ferroelectric o-phase (Pca21) Hf₀.₅Zr₀.₅O₂ (001) layer between two grounded W (110) contacts, 8 cation layers, chemically ordered alloy, body-centered cubic W strained into lattice match with the film, sharp-interface monodomain model, P relative to Fm-3m fluorite, top-interface F excess of 1/2 per terminating cation, polarized from top to bottom / HSE06 band edges on the r2SCAN+rVV10 line-up (remark: this method missed its lab check) / electron barrier (interface that the polarization points away from) 1.89 eV / electron barrier (interface that the polarization points toward) 2.32 eV / hole barrier (interface that the polarization points away from) 3.88 eV / hole barrier (interface that the polarization points toward) 3.45 eV